crystal  symmetry  case  theory  remark  formation energy [eV/atom]  experimental value
KAlSeS  C2  -  SCAN  doubtful: it includes the strain energy of another functional's geometry  -1.40  -
ScZrRuIr  F-43m  -  PET-OMAD-S (machine-learned potential)  -  -0.83  -
Al6CoRh2Ru3  Immm  -  r2SCAN+rVV10  -  -0.87  -
barium platinate  P63mc  -  DFT (PBEsol)  -  -1.65  -
Al3Au2RhHf3  P-62m  -  r2SCAN meta-GGA  -  -0.79  -
Ta3Te2  I4/mmm  freestanding sheet, 1 layer  rVV10  -  -0.07  -
Al2Ga2BN5  Imm2  -  DFT-LDA  doubtful: it includes the strain energy of another functional's geometry  -1.15  -
Ga3InFe2Se8  C2  -  r2SCAN meta-GGA  doubtful: it includes the strain energy of another functional's geometry  -0.59  -
Sc3CF3  R-3  freestanding sheet, 1 layer  r2SCAN+D3(BJ)  -  -2.68  -
HfTiSi  P4/nmm  -  HSE06 hybrid DFT  doubtful: it includes the strain energy of another functional's geometry  -0.78  -
RhY2Si3  P63/mmc  -  DFT (PBEsol)  -  -1.00  -
Al2ZnMgIr4  I4/mmm  -  DFT (PBEsol)  -  -0.61  -
AlLiCs2Cl6  P-3m1  -  r2SCAN-L  doubtful: it includes the strain energy of another functional's geometry  -2.04  -
Pd6TiY  Pmm2  -  r2SCAN meta-GGA  -  -0.70  -
Al6Mn  Cmcm  -  PET-OMat-S (machine-learned potential)  -  -0.18  formation enthalpy -21.6 kcal/mol (298 K)
Al3Ti6C2N  P6322  -  PET-OMat-S (machine-learned potential)  -  -0.90  -
V2AlTiC4  C2/m  -  MACE-MPA-0 (machine-learned potential)  -  -0.33  -
Ti4Ni5Ag3Al4  P-43m  -  SevenNet-0 (machine-learned potential)  -  -0.37  -
CoRh4V4  I4/mmm  -  r2SCAN meta-GGA  -  -0.29  -
AlCuPtMn  F-43m  -  DFT (PBEsol)  -  -0.42  -
CoBaSeSO8  Cm  -  DFT (PBEsol)  -  -1.50  -
NbSn2Se2S4  C2/m  -  r2SCAN+D3(BJ)-ATM  -  -0.68  -
double perovskite CrCa2SbO6  -  -  r2SCAN meta-GGA  -  -2.59  -
Zr3S2Se3Te  Cm  -  mBEEF  doubtful: it includes the strain energy of another functional's geometry  -1.46  -